Calculated properties

| crystal | symmetry | system | theory | remark | result |
|---|---|---|---|---|---|
| ordered Mg0.25Zn0.75Se | No. 215 | As_Zn defect, an ordered alloy | r2SCAN with HSE06 band edges | a charge may not be stable; the host's gap may be too narrow | (+2/+1) thermodynamic transition level above the valence band edge 0.18 eV; (+2/+1) thermodynamic transition level below the conduction band edge 2.46 eV |
| orthorhombic antimony selenide | No. 62 | Ar_i defect | r2SCAN+rVV10 with HSE06 band edges | the carriers may be the host's own; a lower state may be missing; the guest may have taken a host atom's site | (+2/0) thermodynamic transition level above the valence band edge 0.43 eV; (+2/0) thermodynamic transition level below the conduction band edge 0.98 eV |
| ordered AlSb0.125As0.875 | No. 216 | N_i defect, an ordered alloy | DD-RSH-CAM | a lower state may be missing; a charge may not be stable; this method missed its lab check | (0/-1) thermodynamic transition level above the valence band edge 1.24 eV; (0/-1) thermodynamic transition level below the conduction band edge 0.54 eV; (-1/-2) thermodynamic transition level above the valence band edge 1.24 eV; (-1/-2) thermodynamic transition level below the conduction band edge 0.54 eV; (-2/-3) thermodynamic transition level above the valence band edge 1.28 eV; (-2/-3) thermodynamic transition level below the conduction band edge 0.50 eV |
| silicon carbodiimide nitride | No. 41 | Bi_C defect | r2SCAN with HSE06 band edges | spin-orbit coupling matters here, and is left out; the carriers may be the host's own; a charge may not be stable; the host's gap may be too narrow; this method missed its lab check | (-1/-2) thermodynamic transition level above the valence band edge 4.63 eV; (-1/-2) thermodynamic transition level below the conduction band edge 1.14 eV |
| HfSiO4 | I41/amd | Cd on Hf's site | DD-RSH-CAM | a charge may not be stable | (0/-1) thermodynamic transition level above the valence band edge 1.98 eV; (0/-1) thermodynamic transition level below the conduction band edge 6.92 eV; (-1/-2) thermodynamic transition level above the valence band edge 2.16 eV; (-1/-2) thermodynamic transition level below the conduction band edge 6.73 eV |
| a vacancy of B beside O on N's site in free-standing monolayer h-BN | - | - | dielectric-dependent range-separated hybrid r2SCAN | an unsure charge correction; such values missed their lab check | (-1/-2) thermodynamic transition level above the valence band edge 7.51 eV; ε(-1/-2) − E_vac -0.34 eV |
| sinoite (disilicon dinitride oxide) | - | Bi_Si defect, in its lowest form at each charge | r²SCAN | not checked against measurements | (+1/0) thermodynamic transition level above the valence band edge 1.15 eV; pressure dependence of the (+1/0) level above E_V, d(E_T − E_V)/dP 32 meV/GPa; rate of change with pressure of E_C − E_T for the (+1/0) level 34 meV/GPa |
| IGZO | No. 10 | nearest-neighbor Ga_Zn–O_i pair, with its cations ordered, net spin 0 μB at charge +1 and 1 μB at charge 0, in a metastable form at charge +1 | HSE | one charge is never the lowest (negative U); the pair isn't bound at some charges | (+1/0) thermodynamic transition level above the valence band edge 2.18 eV; (+1/0) thermodynamic transition level below the conduction band edge 0.84 eV |
| a vacancy of Pt beside an adatom of H in free-standing monolayer 1T-PtSe2 | - | - | r2SCAN+rVV10 | depends on the cell's size; an unsure charge correction; such values missed their lab check | (+2/+1) thermodynamic transition level above the valence band edge -0.75 eV; (+2/+1) thermodynamic transition level below the conduction band edge 2.32 eV; ε(+2/+1) − E_vac -6.70 eV |
| monoclinic zirconia | No. 14 | nearest-neighbor Mg_Zr–Ta_Zr pair, in its lowest form at each charge | DD-r2SCAN | its two charges lie on unlike sites or axes; not checked against measurements | (-1/-2) thermodynamic transition level above the valence band edge 5.39 eV; pressure dependence of the (-1/-2) level above E_V, d(E_T − E_V)/dP 19 meV/GPa; rate of change with pressure of E_C − E_T for the (-1/-2) level -17 meV/GPa |
| ordered Mg0.5Zn0.5O | No. 26 | Re_Mg defect, an ordered alloy | HSE | spin-orbit coupling matters here, and is left out; less sure for a partly filled d or f shell; the host's gap may be too narrow | (+4/+3) thermodynamic transition level above the valence band edge 0.69 eV; (+4/+3) thermodynamic transition level below the conduction band edge 3.18 eV; (+3/+2) thermodynamic transition level above the valence band edge 2.05 eV; (+3/+2) thermodynamic transition level below the conduction band edge 1.82 eV |
| Zn2SnO4 | P4122 | Li on Zn's site, on the 4a site with 6 O neighbours at a mean 2.12 Å | HSE | the host's gap may be too narrow; not checked against measurements | (+1/-1) thermodynamic transition level above the valence band edge 0.66 eV; (+1/-1) thermodynamic transition level below the conduction band edge 2.65 eV |
| NH3 substituting for S in freestanding monolayer 2H-WS2 | - | - | r2SCAN+rVV10 + SOC | the same atoms are lower as another defect; such values missed their lab check | (+1/0) thermodynamic transition level above the valence band edge -0.03 eV; (+1/0) thermodynamic transition level below the conduction band edge 1.74 eV; ε(+1/0) − E_vac -5.75 eV; (0/-1) thermodynamic transition level above the valence band edge 1.61 eV; (0/-1) thermodynamic transition level below the conduction band edge 0.10 eV; ε(0/-1) − E_vac -4.11 eV |
| interstitial Bi in a-SiN:H with 20 at.% H | - | mean over cells' lowest sites | PBEsol on r2SCAN geometries | not checked against measurements; the glass is a bond-switching model; this method may prefer other sites; the guest binds to a flaw of the glass in some cells | (+1/0) thermodynamic transition level above the valence band edge 1.65 eV |
| Aurivillius-phase strontium bismuth tantalate | No. 36 | Mo_Ta defect | G0W0@r2SCAN + r2SCAN relaxation energies | less sure for a partly filled d or f shell; the host's gap is unsure; not converged with the cell's size; not checked against measurements | (+1/0) thermodynamic transition level above the valence band edge 2.72 eV; (0/-1) thermodynamic transition level above the valence band edge 3.62 eV |
| cubic indium oxide | - | nearest-neighbor F_O–V_In pair, on the In site with 6 O neighbours at a mean 2.19 Å, net spin 1 μB at charge -1 and 0 μB at charge -2 | r²SCAN | one charge is never the lowest (negative U); this method missed its lab check | (-1/-2) thermodynamic transition level above the valence band edge 1.00 eV; (-1/-2) thermodynamic transition level below the conduction band edge 0.67 eV |